Calculated properties

With DFT (r2SCAN), we obtain for MgZnSe2 (P3m1) (at 1.5 GPa) a directionally averaged lattice thermal conductivity κL at room temperature of 14.04 W/m-K, a lattice contribution to the thermal conductivity normal to the c axis at room temperature of 15.00 W/m-K, a lattice thermal conductivity κL along c at room temperature of 12.11 W/m-K and an orientation-averaged phonon thermal conductivity at room temperature for isotopically pure material of 15.00 W/m-K.
Calculations on MgY₂SiO₆ (I4/m, no. 87) with DFT-PBEsol yield a heat of formation of -3.27 eV per atom.